Computed values

Compound  Space group  Case  Method  Remark  Result
rearranged amorphous SiO2 with F  -  one impact of a neutral 50 eV Ar atom, normal incidence, impact line 0.56 Å from a F atom 1.4 Å below the top and 0.92 Å from a Si atom 2.3 Å below the top, slab at 0 K, at peak force on the projectile  RPBE on r2SCAN geometries  not checked against measurements; one trajectory, not a mean; a learned potential made the glass  potential energy change ΔE_pot from the resting slab and far-off projectile 16.11 eV
bare TiN(100) surface  -  reaction TaCl5 → TaCl4* + Cl* (dissociative adsorption), surface cell area 1.16 nm²  rev-vdW-DF2//r2SCAN+rVV10  not checked against measurements  precursor-state adsorption energy before reaction (negative = bound) -4.09 eV; ΔE_rxn from the separated reactants to the product -4.02 eV
reaction N2H4* → 2 NH2* on Ru(0001) precovered with 1.9 chd per nm²  -  1.59 nm² cell, chd: 1,3-cyclohexadiene  r2SCAN+rVV10//rev-vdW-DF2  the same calculation in rev-vdW-DF2 missed its lab check on clean surfaces' barriers; any barrier to entering the layer is left out  transition-state level on the energy profile, with the gas-phase reactant as zero -0.90 eV
amorphous 2:1:1 indium-gallium-zinc oxide  -  Ga atom (bonded to 5 O; 2.43 Å from the defect) at interstitial H (charge -1; as a hydroxyl; nearest metals Ga at 2.4 Å, In at 2.5 Å, Ga at 2.7 Å, Zn at 2.7 Å and In at 2.7 Å)  LAK on r2SCAN geometries  such values missed their lab check; a learned potential made the glass; metals trap two of the electrons, and in HSE06 such forms are almost never as stable as charge +1; includes a lasting rearrangement of the glass  quadrupole interaction constant C_Q of the ⁷¹Ga nucleus -15.8 MHz
O vacancy near the interface of nitrided SiO2 on 4H-SiC(11-20)  -  2.0 Å from interface 1 in a-SiO2, coordinated by 2 Si  HSE06  one site in one model  net spin polarization N↑ − N↓ in charge state 0 0.00 μ_B; shortest Si···Si separation across the vacancy, charge state 0 2.43 Å
HfC  Fm-3m  Co diffusion by exchange with a vacancy, substitutional on the C site, paired with V_C  RPBE on r2SCAN geometries  the same calculation in r2SCAN missed its lab check; a lower path may be missing  activation energy for diffusion with a frozen-in vacancy concentration 2.01 eV
Zn2SnO4  P4122  interstitial P  HSE06  this charge state isn't settled  dNN(P–O) at q = +5 1.54 Å; dNN(P–O) at q = +3 1.58 Å; dNN(P–O) at q = +1 1.58 Å
a-HfO2 terminated by OH at an areal density of 6.7 nm⁻²  -  band of the bend of OH bonded to two Hf (the 2nd highest in wavenumber of 5 such; one mode per cell) at the reacting site after the step O-H* + O-HfCl3* → (O)2HfCl2* + HCl (earlier: HfCl4 binds at O-H and loses Cl as HCl), 1.2 nm² supercell  PBEsol  not checked against measurements; one small patch, and a learned potential made the glass; the product may have lower forms  IIR per cell (E ⊥ surface) 1.4 km/mol
single In adatom on clean AlN(10-10)  -  -  transition-state theory on PBEsol with r2SCAN+rVV10's prefactor  the same calculation in r2SCAN+rVV10 missed its lab check on barriers  rate constant k_hop(25 °C) per path, second easiest direction 0.067 s⁻¹; rate constant k_hop(100 °C) per path, second easiest direction 33 s⁻¹; rate constant k_hop(250 °C) per path, second easiest direction 40000 s⁻¹; rate constant k_hop(400 °C) per path, second easiest direction 2e+06 s⁻¹
interstitial Li near the interface of amorphous SiO2 on amorphous InGaZnO4  -  0.7 Å into the amorphous SiO2 from interface 2, bonded to 3 O at charge +1  TASK  one site in one model; shallow levels aren't counted  stable charge q between the valence and conduction band edges of a-InGaZnO4 1 e
α-Al2O3  R-3c  F on O's site next to a vacancy of O, net spin 0 μB at charge +1 and 1 μB at charge 0, in a metastable form at charge +1  r2SCAN  such energies were too low in their lab check  vertical photoionisation energy for electron release from charge state 0 2.99 eV; photon energy of vertical emission on hole capture at charge 0, if radiative 4.16 eV
gas-phase dissociative electron attachment e⁻ + ZrCl3(dmae) → ZrCl3⁻ + dmae  -  dmae: 2-dimethylaminoethoxo  B2GP-PLYP-D3(BJ)//ωB97X-D3(BJ)  not checked against measurements; a ground state's spin is unsure; spin-contaminated  thermochemical reaction threshold ΔE(0 K) 4.58 eV